Calculated properties

Q: What does optB88-vdW//rev-vdW-DF2 give for CNH* → CN* + H*, Al/Cu-terminated θ-CuAl₂(101) (remark: not checked against measurements)?
A: The energy change of the surface reaction, each species adsorbed on its own is -0.03 eV.